DFT results

Si(100)-(2×1) with two H atoms per dimer, one at each end, surface Si atom (bonded to H and Si, and to 2 F of the adsorbate; 0.8 Å above the adsorbate-free surface's top heavy atom) beside reacted ClF3 (split into Cl (on Si) and 3 × F (on Si)), 0.85 nm⁻² coverage / r²SCAN ΔSCF on r²SCAN+rVV10 geometries (remark: other products may be lower) / Si 2p3/2 core ionization energy (relative to the vacuum level of the surface with no adsorbate, calibrated using one experimental peak): 106.40 eV / Si 2p3/2 binding energy shift relative to the substrate peak: 2.55 eV / initial-state component of the Si 2p3/2 binding energy shift with respect to the substrate line: 1.25 eV / core-hole screening contribution to the Si 2p3/2 BE shift relative to the substrate signal: 1.30 eV
dried amorphous SiO₂ surface with strained, exposed Si and a free OH density of 1.4 nm⁻², surface Si atom (bonded to 3 O, and to Cl of the adsorbate; 1.5 Å below the adsorbate-free surface's top heavy atom) beside reacted SiCl4 (split into Cl3Si (on O) and Cl (on Si)), 0.69 nm⁻² coverage / PBEsol ΔSCF on r²SCAN+rVV10 geometries (remark: its lab check passed, but had no case like this; one small patch, and a learned potential made the glass; the surface is metastable, as it has a lower form; other products may be lower) / Si 2p3/2 core ionization energy (relative to the vacuum level of the surface with no adsorbate, calibrated using one experimental peak): 108.88 eV / Si 2p3/2 binding energy shift relative to the substrate peak: 0.31 eV
bare Pnma-NiSi(010) (shortest cell edge along b), surface Si atom (bonded to 4 Ni and Si, and to Zn of the adsorbate; 0.2 Å above the adsorbate-free surface's top heavy atom; one of 2 alike) beside reacted ZnMe2 (split into CH3Zn (on Ni and Si) and CH3 (on Si)), 0.89 nm⁻² coverage / RPBE ΔSCF on r²SCAN+rVV10 geometries (remark: its lab check passed, but had no case like this; the thin slab distorts; the surface is metastable, as it has a lower form; other products may be lower) / BE(Si 2p3/2) relative to the Fermi edge with single-line experimental calibration: 98.99 eV / Si 2p3/2 binding energy shift relative to the substrate peak: -0.69 eV
pristine (001) facet of C54-type TiSi₂, surface Si atom (bonded to 3 Si and 4 Ti, and to O of the adsorbate; level with the adsorbate-free surface's top heavy atom) beside intact adsorbed acetic acid, 0.64 nm⁻² coverage / PBEsol ΔSCF on r²SCAN+rVV10 geometries (remark: its lab check passed, but had no case like this; the thin slab distorts; the surface is metastable, as it has a lower form) / BE(Si 2p3/2) relative to the Fermi edge with single-line experimental calibration: 99.92 eV / Si 2p3/2 binding energy shift relative to the substrate peak: 0.77 eV
RuAl(110) (clean surface), Si atom (in C4H11NSi; bonded to H and N, and to 2 Ru and Al of the surface) of reacted SiH3(NEt2) (split into C4H11NSi (on Al and Ru) and 2 × H (on Ru)), 1.00 nm⁻² coverage / r²SCAN ΔSCF on r²SCAN+rVV10 geometries (remark: its lab check passed, but had no case like this; other products may be lower) / BE(Si 2p3/2) relative to the Fermi edge with single-line experimental calibration: 99.27 eV